| formula | space group | theory | result |
|---|---|---|---|
| Ta3Zn2Al10 | C2/m | r2SCAN meta-GGA | shear modulus 76 GPa; elastic modulus (E) 187 GPa |
| DyZrPb | P4/nmm | r2SCAN meta-GGA | Ep,mid/Ep,max of the three principal plasma energies 1; fraction of incident solar radiation absorbed by a flat surface 51 %; visible light transmittance of a film 10 nm thick 24 %; plasmonic figure of merit −ε′/ε″ at 300 nm 0.00; reflectance at 300 nm 34 %; polarization contrast in reflectance at 300 nm 6 points |